K2MnSn2O6 (C2221) by r2SCAN -> max. atomic spin moment m_s 4.470 μ_B